Calculated properties

At the PBEsol level, a sheet of Br3Cl3GeHg (remark: doubtful: the cell and its end members may not have kept one structure) shows an enthalpy of mixing from the two-dimensional end members HgGeCl6 and HgGeBr6 of the same structure type of -3.713 meV/atom.